Simulation summary

Fe2IP in No. 166 | DFT-PBEsol | electronic DOS in a window of about ±0.2 eV centered on the Fermi energy 0.959 states/eV per atom | mean Fermi velocity ⟨v_F⟩ 2.040 10⁵ m/s | DOS spin polarization near E_F -40.78 % | highest spin magnetic moment among all atomic sites 0.968 Bohr magnetons
TiMo in R-3m | DFT-r2SCAN | electronic DOS in a window of about ±0.2 eV centered on the Fermi energy 1.141 states/eV per atom | mean Fermi velocity ⟨v_F⟩ 4.280 10⁵ m/s
GeTi in No. 166 | DFT (LDA) | electronic DOS in a window of about ±0.2 eV centered on the Fermi energy 0.978 states/eV per atom | mean Fermi velocity ⟨v_F⟩ 3.727 10⁵ m/s
Ag3In3Sn2 in No. 25, at 4 GPa | DFT-r2SCAN | electronic DOS in a window of about ±0.2 eV centered on the Fermi energy 0.340 states/eV per atom